DFT-LDA run on ordered Ge₀.₁₂₅Si₀.₈₇₅ (Pm, monoclinic), point defect Sn_{Ge}, 1 of 4 replaced finished: substitution energy = 0.47 eV
DFT-LDA run on zirconium silicon sulfide (P4/nmm, tetragonal), point defect Sn_{Zr}, doped at 1 in 8, biaxially strained by -2.4% in the (001) plane (remark: doubtful: it includes the strain energy of another functional's geometry) finished: substitution energy = 5.23 eV
DFT (PBE) run on YAlO3 (Imma), Cd substituting for Y, 1 in 8 (remark: doubtful: it includes the strain energy of another functional's geometry) finished: substitution energy = 8.13 eV
MACE-MPA-0 (machine-learned potential) run on Ga₂S₂Te (I4₁md, tetragonal), point defect Pb_{Ga}, 1 of 12 replaced finished: substitution energy = 1.46 eV
DFT (PBEsol) run on Si₄GeC₃ (P4̄3m, cubic), point defect As_{Ge}, 1 of 4 replaced (remark: doubtful: it includes the strain energy of another functional's geometry) finished: substitution energy = -1.50 eV
SevenNet-l3i5 (machine-learned potential) run on GaAlInP₃ (P3m1, trigonal), point defect Hg_{Al}, 1 of 4 replaced finished: substitution energy = 1.80 eV
DFT (PBEsol) run on ZrAg₅Sn₂ (Pmm2, orthorhombic), point defect Bi_{Sn} (site 1 of 2), 1 of 8 replaced (remark: doubtful: it relaxed to a cell whose proportions differ from the given one's by over 8%) finished: substitution energy = 0.61 eV
DFT (PBE) run on tin(IV) oxide (Cmmm, orthorhombic), point defect Ga_{Sn} (site 2 of 2), doped at 1 in 8, biaxially strained by -2.4% in the (110) plane finished: substitution energy = 1.32 eV